Relaxed structures from a DFT study of Ge on Al's site at the Al core of the 30° Shockley partial in AlSb (F-43m)

They can include metastable forms and reference structures, such as a clean host or a free molecule. Learned potentials proposed many of the starting structures, and made any amorphous part.

The defect in the perfect supercell (Al287GeSb288, charge -1), relaxed in r2SCAN:
576
Lattice="22.7057 -21.4071 0 22.7057 21.4071 0 0 0 17.4789" pbc="T T T"
Sb 22.705 -18.732 0
Al 25.226 -17.84 0
Sb 17.659 -15.161 0.001
Sb 25.227 -15.164 0.001
Al 20.182 -14.271 0
Al 27.749 -14.272 0
Sb 12.613 -11.594 -0.001
Sb 20.182 -11.595 0
Sb 27.75 -11.596 0.001
Al 15.136 -10.703 0
Al 22.705 -10.704 0
Sb 15.136 -8.027 -0.001
Sb 22.703 -8.028 -0.001
Sb 30.251 -8.026 0.015
Al 10.091 -7.134 -0.001
Al 17.659 -7.136 -0.001
Al 25.226 -7.137 0
Sb 10.091 -4.458 0
Sb 17.66 -4.46 0
Sb 25.23 -4.461 0
Sb 32.805 -4.466 -0.001
Al 5.043 -3.567 -0.001
Al 12.614 -3.566 0
Al 20.184 -3.57 0
Al 27.756 -3.571 -0.001
Sb 5.045 -0.892 0
Sb 12.614 -0.891 0
Sb 20.184 -0.895 0
Sb 27.753 -0.893 0
Sb 35.31 -0.871 0.015
Sb 42.889 -0.893 -0.001
Al 7.567 0.001 0
Al 15.137 0.002 -0.001
Al 22.707 -0.001 -0.001
Al 30.278 -0.003 -0.001
Sb 7.568 2.675 0
Sb 15.137 2.676 -0.001
Sb 22.707 2.675 -0.001
Sb 30.275 2.675 -0.001
Sb 37.842 2.677 0.001
Al 10.092 3.57 0
Al 17.661 3.567 -0.001
Al 25.23 3.567 -0.001
Al 32.797 3.571 -0.001
Al 40.364 3.569 0
Sb 10.092 6.242 -0.001
Sb 17.66 6.24 0
Sb 25.229 6.243 -0.001
Sb 32.795 6.247 -0.001
Al 12.615 7.144 0.001
Al 20.181 7.137 0
Al 27.751 7.136 -0.001
Al 35.319 7.136 -0.001
Sb 20.181 9.812 -0.001
Sb 27.751 9.812 -0.001
Al 15.15 10.698 0.016
Al 22.703 10.705 0
Al 30.273 10.706 -0.001
Sb 22.709 13.38 0
Sb 30.275 13.382 0
Al 17.669 14.261 0.017
Al 25.228 14.271 -0.001
Sb 25.227 16.947 -0.001
Al 20.174 17.835 0.001
Al 22.703 21.405 0.001
Sb 15.197 13.336 0.081
Al 21.441 -17.841 2.184
Sb 21.442 -15.165 2.185
Sb 29.014 -15.162 2.184
Al 16.397 -14.27 2.185
Al 23.964 -14.273 2.185
Sb 16.397 -11.594 2.185
Sb 23.964 -11.597 2.185
Sb 31.538 -11.593 2.182
Al 11.352 -10.702 2.184
Al 18.92 -10.703 2.185
Al 26.488 -10.705 2.185
Sb 11.353 -8.026 2.183
Sb 18.919 -8.028 2.184
Sb 26.472 -8.029 2.192
Sb 34.062 -8.023 2.176
Al 13.875 -7.134 2.184
Al 21.443 -7.138 2.185
Al 28.992 -7.138 2.192
Al 36.596 -7.147 2.183
Sb 6.307 -4.458 2.184
Sb 13.876 -4.459 2.184
Sb 21.445 -4.462 2.184
Sb 29.013 -4.46 2.186
Sb 36.578 -4.465 2.176
Al 8.829 -3.567 2.185
Al 16.399 -3.567 2.184
Al 23.969 -3.57 2.184
Al 31.541 -3.572 2.178
Al 39.1 -3.575 2.179
Sb 1.263 -0.892 2.185
Sb 8.83 -0.892 2.185
Sb 16.399 -0.892 2.184
Sb 23.968 -0.894 2.184
Sb 31.535 -0.892 2.186
Sb 39.101 -0.896 2.182
Al 3.784 0.001 2.185
Al 11.353 0.001 2.185
Al 18.923 -0.002 2.184
Al 26.492 -0.002 2.184
Al 34.053 0.02 2.192
Al 41.623 -0.004 2.183
Sb 3.785 2.677 2.185
Sb 11.353 2.675 2.185
Sb 18.923 2.673 2.184
Sb 26.491 2.675 2.184
Sb 34.053 2.693 2.192
Sb 41.625 2.674 2.184
Al 6.308 3.57 2.184
Al 13.876 3.569 2.185
Al 21.445 3.568 2.184
Al 29.014 3.567 2.184
Al 36.58 3.57 2.185
Sb 13.877 6.242 2.184
Sb 21.444 6.243 2.184
Sb 29.013 6.244 2.184
Sb 36.58 6.246 2.185
Al 8.833 7.14 2.183
Al 16.407 7.12 2.196
Al 23.966 7.136 2.184
Al 31.535 7.138 2.184
Sb 16.405 9.787 2.193
Sb 23.967 9.812 2.184
Sb 31.535 9.814 2.184
Al 11.358 10.709 2.179
Al 18.919 10.705 2.186
Al 26.489 10.704 2.184
Sb 18.946 13.381 2.193
Sb 26.492 13.38 2.184
Al 21.461 14.269 2.196
Al 29.013 14.273 2.184
Sb 21.446 16.947 2.184
Al 23.965 17.839 2.185
Sb 22.704 -18.732 4.369
Al 25.227 -17.839 4.369
Sb 17.658 -15.165 4.37
Sb 25.228 -15.163 4.37
Al 20.18 -14.273 4.37
Al 27.752 -14.27 4.369
Sb 12.613 -11.594 4.37
Sb 20.18 -11.597 4.37
Sb 27.752 -11.594 4.369
Al 15.135 -10.703 4.37
Al 22.703 -10.705 4.37
Al 30.277 -10.701 4.367
Sb 15.134 -8.027 4.369
Sb 22.696 -8.029 4.373
Sb 30.272 -8.026 4.369
Al 10.093 -7.134 4.368
Al 17.657 -7.136 4.368
Al 25.218 -7.137 4.375
Al 32.802 -7.14 4.363
Sb 10.092 -4.458 4.369
Sb 17.66 -4.46 4.369
Sb 25.228 -4.46 4.37
Sb 32.799 -4.462 4.367
Sb 40.363 -4.463 4.367
Al 5.045 -3.566 4.37
Al 12.614 -3.567 4.37
Al 20.184 -3.571 4.368
Al 27.753 -3.569 4.37
Al 35.325 -3.571 4.363
Sb 5.047 -0.89 4.37
Sb 12.615 -0.892 4.37
Sb 20.184 -0.897 4.367
Sb 27.75 -0.892 4.371
Sb 35.316 -0.892 4.369
Sb 42.887 -0.894 4.369
Al 7.569 0.002 4.37
Al 15.138 0 4.37
Al 22.707 -0.001 4.369
Al 30.275 -0.002 4.37
Al 37.84 -0.005 4.367
Sb 7.57 2.678 4.37
Sb 15.139 2.674 4.37
Sb 22.707 2.674 4.368
Sb 30.273 2.676 4.37
Sb 37.84 2.674 4.369
Al 10.093 3.571 4.369
Al 17.665 3.557 4.374
Al 25.229 3.567 4.368
Al 32.793 3.578 4.375
Al 40.363 3.565 4.369
Sb 10.093 6.246 4.369
Sb 17.668 6.228 4.377
Sb 25.229 6.243 4.368
Sb 32.793 6.253 4.373
Al 12.617 7.14 4.368
Al 20.185 7.134 4.371
Al 27.751 7.136 4.369
Al 35.318 7.137 4.37
Sb 12.616 9.814 4.367
Sb 20.185 9.81 4.37
Sb 27.752 9.812 4.368
Al 15.142 10.705 4.366
Al 22.707 10.702 4.371
Al 30.273 10.707 4.368
Sb 15.135 13.38 4.375
Sb 22.722 13.378 4.378
Sb 30.278 13.383 4.367
Al 17.66 14.266 4.366
Al 25.239 14.271 4.375
Sb 25.23 16.948 4.37
Al 20.179 17.835 4.368
Al 22.703 21.405 4.369
Al 21.442 -17.841 6.554
Sb 21.443 -15.165 6.554
Sb 29.014 -15.162 6.554
Al 16.396 -14.273 6.554
Al 23.966 -14.272 6.554
Sb 16.396 -11.596 6.554
Sb 23.966 -11.596 6.554
Sb 31.537 -11.593 6.554
Al 11.351 -10.701 6.554
Al 18.918 -10.705 6.554
Al 26.49 -10.703 6.554
Sb 11.353 -8.025 6.554
Sb 18.913 -8.029 6.554
Sb 26.488 -8.027 6.554
Sb 34.057 -8.025 6.554
Al 13.875 -7.135 6.554
Al 21.434 -7.137 6.554
Al 29.014 -7.137 6.554
Al 36.586 -7.14 6.554
Sb 6.309 -4.457 6.554
Sb 13.876 -4.46 6.554
Sb 21.443 -4.462 6.554
Sb 29.014 -4.46 6.554
Sb 36.578 -4.46 6.554
Al 8.831 -3.565 6.554
Al 16.399 -3.568 6.554
Al 23.967 -3.568 6.554
Al 31.541 -3.572 6.554
Al 39.102 -3.573 6.554
Sb 1.261 -0.893 6.554
Sb 8.832 -0.89 6.554
Sb 16.4 -0.894 6.554
Sb 23.966 -0.893 6.554
Sb 31.536 -0.894 6.554
Sb 39.101 -0.895 6.554
Al 3.783 0 6.554
Al 11.354 0.003 6.554
Al 18.926 -0.01 6.555
Al 26.489 0 6.554
Al 34.059 -0.002 6.554
Al 41.624 -0.004 6.554
Sb 3.784 2.677 6.554
Sb 11.354 2.678 6.554
Sb 18.928 2.662 6.555
Sb 26.489 2.677 6.554
Sb 34.056 2.677 6.554
Sb 41.625 2.674 6.554
Al 6.307 3.57 6.554
Al 13.878 3.57 6.554
Al 21.447 3.565 6.554
Al 29.012 3.568 6.554
Al 36.579 3.566 6.554
Sb 13.877 6.245 6.554
Sb 21.448 6.241 6.554
Sb 29.012 6.245 6.554
Sb 36.579 6.243 6.554
Al 8.832 7.139 6.554
Al 16.402 7.135 6.554
Al 23.97 7.134 6.554
Al 31.531 7.146 6.554
Sb 16.399 9.81 6.554
Sb 23.971 9.809 6.554
Sb 31.533 9.82 6.554
Al 11.357 10.707 6.554
Al 18.922 10.703 6.554
Al 26.492 10.703 6.554
Sb 18.923 13.38 6.555
Sb 26.505 13.379 6.554
Al 21.446 14.269 6.554
Al 29.022 14.274 6.554
Sb 21.443 16.946 6.554
Al 23.965 17.838 6.554
Sb 22.704 -18.732 8.739
Al 25.227 -17.839 8.739
Sb 17.658 -15.165 8.739
Sb 25.228 -15.163 8.739
Al 20.18 -14.273 8.739
Al 27.752 -14.27 8.74
Sb 12.613 -11.594 8.739
Sb 20.18 -11.597 8.739
Sb 27.752 -11.594 8.739
Al 15.135 -10.703 8.739
Al 22.703 -10.705 8.738
Al 30.277 -10.701 8.741
Sb 15.135 -8.027 8.74
Sb 22.696 -8.029 8.736
Sb 30.272 -8.026 8.74
Al 10.093 -7.134 8.74
Al 17.657 -7.136 8.74
Al 25.218 -7.137 8.733
Al 32.801 -7.14 8.745
Sb 10.092 -4.458 8.739
Sb 17.66 -4.46 8.74
Sb 25.228 -4.46 8.738
Sb 32.799 -4.462 8.741
Sb 40.363 -4.463 8.741
Al 5.045 -3.566 8.739
Al 12.614 -3.567 8.739
Al 20.184 -3.571 8.741
Al 27.753 -3.569 8.739
Al 35.325 -3.571 8.745
Sb 5.047 -0.89 8.739
Sb 12.615 -0.892 8.739
Sb 20.185 -0.897 8.742
Sb 27.75 -0.892 8.738
Sb 35.316 -0.891 8.739
Sb 42.887 -0.894 8.74
Al 7.569 0.002 8.739
Al 15.138 0 8.739
Al 22.707 -0.001 8.74
Al 30.275 -0.002 8.739
Al 37.84 -0.004 8.741
Sb 7.57 2.678 8.739
Sb 15.138 2.675 8.739
Sb 22.707 2.674 8.74
Sb 30.273 2.676 8.738
Sb 37.84 2.674 8.739
Al 10.093 3.571 8.739
Al 17.665 3.558 8.735
Al 25.23 3.567 8.74
Al 32.793 3.578 8.733
Al 40.363 3.565 8.739
Sb 10.093 6.246 8.74
Sb 17.667 6.229 8.732
Sb 25.23 6.243 8.741
Sb 32.793 6.253 8.736
Al 12.617 7.14 8.741
Al 20.185 7.135 8.738
Al 27.752 7.136 8.74
Al 35.318 7.137 8.738
Sb 12.616 9.814 8.741
Sb 20.185 9.81 8.739
Sb 27.752 9.812 8.74
Al 15.142 10.705 8.743
Al 22.707 10.702 8.738
Al 30.273 10.707 8.741
Sb 15.135 13.381 8.733
Sb 22.722 13.378 8.731
Sb 30.278 13.383 8.742
Al 17.66 14.266 8.743
Al 25.239 14.271 8.735
Sb 25.23 16.948 8.739
Al 20.179 17.835 8.741
Al 22.703 21.405 8.739
Al 21.441 -17.841 10.924
Sb 21.442 -15.165 10.923
Sb 29.014 -15.162 10.924
Al 16.397 -14.27 10.924
Al 23.964 -14.273 10.924
Sb 16.397 -11.594 10.924
Sb 23.964 -11.597 10.923
Sb 31.538 -11.593 10.926
Al 11.352 -10.702 10.924
Al 18.92 -10.703 10.924
Al 26.488 -10.705 10.924
Sb 11.354 -8.026 10.925
Sb 18.919 -8.027 10.924
Sb 26.472 -8.029 10.916
Sb 34.062 -8.023 10.932
Al 13.875 -7.134 10.925
Al 21.443 -7.138 10.924
Al 28.992 -7.138 10.916
Al 36.595 -7.146 10.925
Sb 6.307 -4.458 10.924
Sb 13.876 -4.459 10.924
Sb 21.445 -4.462 10.925
Sb 29.013 -4.46 10.922
Sb 36.578 -4.464 10.932
Al 8.829 -3.567 10.924
Al 16.399 -3.567 10.924
Al 23.969 -3.57 10.924
Al 31.541 -3.572 10.93
Al 39.1 -3.575 10.93
Sb 1.263 -0.892 10.924
Sb 8.83 -0.892 10.924
Sb 16.399 -0.892 10.925
Sb 23.969 -0.894 10.925
Sb 31.535 -0.892 10.922
Sb 39.101 -0.896 10.926
Al 3.784 0.001 10.923
Al 11.353 0.001 10.924
Al 18.923 -0.002 10.925
Al 26.492 -0.002 10.925
Al 34.053 0.02 10.916
Al 41.623 -0.004 10.926
Sb 3.785 2.677 10.924
Sb 11.353 2.675 10.924
Sb 18.923 2.673 10.925
Sb 26.491 2.675 10.925
Sb 34.053 2.693 10.916
Sb 41.625 2.674 10.924
Al 6.308 3.57 10.924
Al 13.876 3.57 10.924
Al 21.445 3.568 10.925
Al 29.014 3.567 10.924
Al 36.58 3.57 10.924
Sb 13.877 6.242 10.925
Sb 21.444 6.243 10.925
Sb 29.013 6.244 10.925
Sb 36.58 6.246 10.923
Al 8.833 7.14 10.926
Al 16.407 7.121 10.913
Al 23.966 7.136 10.925
Al 31.535 7.138 10.924
Sb 16.405 9.788 10.917
Sb 23.967 9.812 10.925
Sb 31.535 9.814 10.925
Al 11.358 10.709 10.93
Al 18.918 10.705 10.923
Al 26.489 10.704 10.924
Sb 18.945 13.381 10.916
Sb 26.492 13.38 10.925
Al 21.461 14.269 10.913
Al 29.013 14.273 10.925
Sb 21.446 16.947 10.924
Al 23.965 17.839 10.924
Sb 15.196 13.338 13.028
Sb 22.705 -18.732 13.108
Al 25.226 -17.84 13.108
Sb 17.659 -15.161 13.108
Sb 25.227 -15.164 13.108
Al 20.182 -14.271 13.109
Al 27.749 -14.272 13.108
Sb 12.614 -11.594 13.109
Sb 20.182 -11.595 13.108
Sb 27.75 -11.596 13.108
Al 15.136 -10.703 13.109
Al 22.706 -10.704 13.109
Al 30.275 -10.701 13.112
Sb 15.136 -8.027 13.109
Sb 22.703 -8.029 13.109
Sb 30.25 -8.026 13.093
Al 10.091 -7.134 13.109
Al 17.659 -7.136 13.109
Al 25.227 -7.137 13.109
Al 32.774 -7.147 13.112
Sb 10.091 -4.458 13.109
Sb 17.66 -4.46 13.109
Sb 25.23 -4.461 13.109
Sb 32.805 -4.465 13.109
Sb 40.362 -4.465 13.114
Al 5.043 -3.567 13.109
Al 12.614 -3.566 13.109
Al 20.184 -3.57 13.109
Al 27.756 -3.571 13.109
Al 35.322 -3.542 13.112
Sb 5.045 -0.892 13.109
Sb 12.614 -0.891 13.109
Sb 20.184 -0.894 13.109
Sb 27.753 -0.894 13.109
Sb 35.31 -0.87 13.093
Sb 42.889 -0.892 13.11
Al 7.567 0.001 13.108
Al 15.137 0.002 13.109
Al 22.707 -0.001 13.109
Al 30.278 -0.003 13.109
Al 37.84 -0.001 13.112
Sb 7.568 2.675 13.109
Sb 15.137 2.676 13.109
Sb 22.707 2.675 13.109
Sb 30.275 2.675 13.109
Sb 37.842 2.677 13.108
Al 10.092 3.57 13.108
Al 17.662 3.567 13.11
Al 25.23 3.567 13.109
Al 32.797 3.571 13.109
Al 40.364 3.569 13.109
Sb 10.092 6.242 13.11
Sb 17.661 6.239 13.109
Sb 25.229 6.243 13.109
Sb 32.796 6.247 13.109
Al 12.615 7.144 13.108
Al 20.181 7.137 13.109
Al 27.751 7.136 13.109
Al 35.319 7.136 13.109
Sb 12.617 9.816 13.114
Sb 20.181 9.812 13.11
Sb 27.751 9.812 13.109
Al 15.149 10.699 13.094
Al 22.702 10.705 13.109
Al 30.273 10.706 13.109
Sb 22.709 13.38 13.109
Sb 30.275 13.382 13.109
Al 17.668 14.261 13.093
Al 25.228 14.271 13.109
Sb 25.227 16.947 13.109
Al 20.174 17.835 13.108
Al 22.703 21.405 13.108
Al 21.45 -17.83 15.294
Sb 21.448 -15.155 15.294
Sb 29 -15.178 15.293
Al 16.397 -14.271 15.294
Al 23.97 -14.267 15.294
Sb 16.397 -11.595 15.294
Sb 23.969 -11.593 15.294
Sb 31.522 -11.621 15.294
Al 11.352 -10.702 15.294
Al 18.92 -10.704 15.294
Al 26.492 -10.702 15.294
Al 34.034 -10.711 15.294
Sb 33.934 -8.076 15.293
Sb 11.353 -8.026 15.294
Sb 18.919 -8.028 15.294
Sb 26.489 -8.026 15.294
Al 13.875 -7.134 15.294
Al 21.442 -7.137 15.294
Al 29.015 -7.139 15.294
Ge 36.57 -7.128 15.294
Sb 6.307 -4.458 15.294
Sb 13.876 -4.459 15.294
Sb 21.445 -4.461 15.294
Sb 29.017 -4.461 15.294
Sb 36.585 -4.328 15.293
Al 8.829 -3.566 15.294
Al 16.399 -3.567 15.294
Al 23.97 -3.57 15.294
Al 31.545 -3.574 15.293
Al 39.102 -3.543 15.294
Sb 1.257 -0.896 15.294
Sb 8.83 -0.891 15.294
Sb 16.399 -0.892 15.294
Sb 23.969 -0.893 15.294
Sb 31.538 -0.895 15.294
Sb 39.123 -0.871 15.293
Al 3.778 -0.006 15.294
Al 11.353 0.003 15.294
Al 18.923 -0.002 15.294
Al 26.493 -0.002 15.294
Al 34.062 0 15.294
Al 41.636 0.02 15.294
Sb 3.777 2.669 15.294
Sb 11.353 2.677 15.294
Sb 18.923 2.672 15.294
Sb 26.491 2.675 15.294
Sb 34.057 2.678 15.294
Sb 41.636 2.693 15.293
Al 6.299 3.558 15.294
Al 13.876 3.573 15.294
Al 21.445 3.568 15.294
Al 29.014 3.567 15.294
Al 36.581 3.567 15.294
Sb 13.876 6.247 15.294
Sb 21.444 6.243 15.294
Sb 29.013 6.244 15.294
Sb 36.58 6.244 15.294
Al 8.814 7.119 15.294
Al 16.401 7.141 15.294
Al 23.966 7.136 15.294
Al 31.534 7.139 15.294
Sb 16.395 9.812 15.294
Sb 23.966 9.812 15.294
Sb 31.535 9.815 15.294
Al 18.915 10.707 15.294
Al 26.488 10.704 15.294
Sb 18.918 13.381 15.294
Sb 26.492 13.38 15.294
Al 21.438 14.266 15.294
Al 29.013 14.273 15.294
Sb 21.439 16.944 15.293
Al 23.96 17.835 15.294
Al 30.275 -10.701 17.475
Al 32.775 -7.147 17.474
Sb 40.362 -4.465 17.473
Al 35.323 -3.544 17.474
Al 37.84 -0.002 17.475
Sb 12.618 9.816 17.473
